Simulation summary

ωB97M(2)//PBE0-D3(BJ) run on the gas-phase reaction Mg(iBu)2 → Mg(iBu) + iBu (remark: not checked against measurements) finished: bond dissociation enthalpy at 298 K = 248.9 kJ/mol
r2SCAN-D4//PBE0-D3(BJ) run on the gas-phase reaction LaCl → La + Cl (remark: not checked against measurements; a ground state's spin is unsure; spin-orbit coupling is treated only roughly) finished: bond dissociation enthalpy at 298 K = 507.6 kJ/mol
ωB97M-V//PBE0-D3(BJ) run on gas-phase reaction Sn(NEtMe)4 → Sn(NEtMe)3 + NEtMe (remark: not checked against measurements) finished: bond dissociation enthalpy at 298 K = 245.4 kJ/mol, G(products) − G(reactants) at 298 K and 1 bar = 183 kJ/mol, G(products) − G(reactants) at 500 K and 1 bar = 140 kJ/mol, G(products) − G(reactants) at 700 K and 1 bar = 97 kJ/mol
r2SCAN-D4//PBE0-D3(BJ) run on gas-phase reaction WCl5(NHtBu) → WCl5 + NHtBu (remark: not checked against measurements; spin-orbit coupling is treated only roughly) finished: bond dissociation enthalpy at 298 K = 212.6 kJ/mol
ωB97M(2)//PBE0-D3(BJ) run on gas-phase reaction NiMe2(tmeda) → NiMe(tmeda) + Me, tmeda: tetramethylethylenediamine (remark: far from the other functionals) finished: bond dissociation enthalpy at 298 K = 253.7 kJ/mol
CCSD(T)//PBE0-D3(BJ) run on gas-phase reaction GaCl2(SMe) → GaCl2 + SMe (remark: not checked against measurements) finished: bond dissociation enthalpy at 298 K = 323.0 kJ/mol
r2SCAN-D4//PBE0-D3(BJ) run on gas-phase reaction GePh4 → GePh3 + Ph (remark: not checked against measurements) finished: bond dissociation enthalpy at 298 K = 340.1 kJ/mol
ωB97M(2)//PBE0-D3(BJ) run on gas-phase reaction Ge(NMe2)3(OiPr) → Ge(NMe2)3 + OiPr (remark: not checked against measurements) finished: bond dissociation enthalpy at 298 K = 392.7 kJ/mol
PBE0-D3(BJ) run on gas-phase reaction BF3(C2H4) → BF3 + C2H4 (remark: this method missed its lab check; a ligand is only loosely held) finished: bond dissociation enthalpy at 298 K = 10.0 kJ/mol, reaction entropy at a temperature of 298 K and a pressure of 1 bar = 100 J/(mol K)
ωB97M-V//PBE0-D3(BJ) run on gas-phase reaction Ti(MeCp)(OiPr)3 → Ti(MeCp)(OiPr)2 + OiPr (remark: not checked against measurements) finished: bond dissociation enthalpy at 298 K = 349.5 kJ/mol, G(products) − G(reactants) at 298 K and 1 bar = 292 kJ/mol, G(products) − G(reactants) at 500 K and 1 bar = 250 kJ/mol, G(products) − G(reactants) at 700 K and 1 bar = 208 kJ/mol
CCSD(T)//PBE0-D3(BJ) run on gas-phase reaction GaMeF2 → GaMeF + F (remark: not checked against measurements) finished: bond dissociation enthalpy at 298 K = 539.4 kJ/mol
r2SCAN-D4//PBE0-D3(BJ) run on gas-phase reaction Fe(CO)4(py) → Fe(CO)3(py) + CO, py: pyridine (remark: this method missed its lab check; a ground state's spin is unsure) finished: bond dissociation enthalpy at 298 K = 144.3 kJ/mol
CCSD(T)//PBE0-D3(BJ) run on gas-phase reaction GaF3(thf) → GaF3 + THF, thf: tetrahydrofuran finished: bond dissociation enthalpy at 298 K = 141.4 kJ/mol
PBE0-D3(BJ) run on gas-phase reaction Ir(iPr-amd)(C2H4)2 → Ir(C2H4)2 + iPr-amd, iPr-amd: N,N'-diisopropylacetamidinato (remark: not checked against measurements) finished: bond dissociation enthalpy at 298 K = 326.2 kJ/mol, reaction entropy at a temperature of 298 K and a pressure of 1 bar = 221 J/(mol K)
PBE0-D3(BJ) run on gas-phase reaction ZrF3(OH) → ZrF3 + OH (remark: not checked against measurements) finished: bond dissociation enthalpy at 298 K = 524.6 kJ/mol, reaction entropy at a temperature of 298 K and a pressure of 1 bar = 144 J/(mol K)
r2SCAN-D4//PBE0-D3(BJ) run on gas-phase reaction SnCl3(SH) → SnCl3 + SH (remark: not checked against measurements) finished: bond dissociation enthalpy at 298 K = 267.1 kJ/mol
ωB97M-V//PBE0-D3(BJ) run on gas-phase reaction LaMeCl2 → LaCl2 + Me (remark: not checked against measurements) finished: bond dissociation enthalpy at 298 K = 283.7 kJ/mol, G(products) − G(reactants) at 298 K and 1 bar = 246 kJ/mol, G(products) − G(reactants) at 500 K and 1 bar = 218 kJ/mol, G(products) − G(reactants) at 700 K and 1 bar = 191 kJ/mol
r2SCAN-D4//PBE0-D3(BJ) run on the gas-phase reaction ScCl3 → ScCl2 + Cl (remark: not checked against measurements) finished: bond dissociation enthalpy at 298 K = 503.3 kJ/mol
PBE0-D3(BJ) run on the gas-phase reaction ZnMe(NCO) → ZnMe + NCO (remark: not checked against measurements) finished: bond dissociation enthalpy at 298 K = 438.0 kJ/mol, reaction entropy at a temperature of 298 K and a pressure of 1 bar = 146 J/(mol K)
ωB97M(2)//PBE0-D3(BJ) run on gas-phase reaction Mg(iPr)Cl → MgCl + iPr (remark: not checked against measurements) finished: bond dissociation enthalpy at 298 K = 209.3 kJ/mol
ωB97M-V//PBE0-D3(BJ) run on gas-phase reaction Zr(NMe2)3(OH) → Zr(NMe2)2(OH) + NMe2 (remark: not checked against measurements) finished: bond dissociation enthalpy at 298 K = 365.3 kJ/mol, G(products) − G(reactants) at 298 K and 1 bar = 315 kJ/mol, G(products) − G(reactants) at 500 K and 1 bar = 279 kJ/mol, G(products) − G(reactants) at 700 K and 1 bar = 243 kJ/mol
ωB97M-V//PBE0-D3(BJ) run on gas-phase reaction SiH2Me2 → SiHMe2 + H finished: bond dissociation enthalpy at 298 K = 395.3 kJ/mol, G(products) − G(reactants) at 298 K and 1 bar = 358 kJ/mol, G(products) − G(reactants) at 500 K and 1 bar = 332 kJ/mol, G(products) − G(reactants) at 700 K and 1 bar = 305 kJ/mol
CCSD(T)//PBE0-D3(BJ) run on gas-phase reaction GaCpCl2 → GaCpCl + Cl (remark: not checked against measurements) finished: bond dissociation enthalpy at 298 K = 403.4 kJ/mol
ωB97M(2)//PBE0-D3(BJ) run on the gas-phase reaction SiF3(OEt) → SiF2(OEt) + F finished: bond dissociation enthalpy at 298 K = 678.8 kJ/mol